First-principles data

HSE06 run on α-aluminum(III) oxide (R-3c), aluminum-site vacancy adjacent to magnesium incorporated on the aluminum sublattice, -1 charge state, S = 1/2, symmetry close to C1 (remark: the ground state is unsure) finished: total aluminum spin population = -0.01 electrons, total magnesium spin population = 0.00 electrons, total oxygen spin population = 1.01 electrons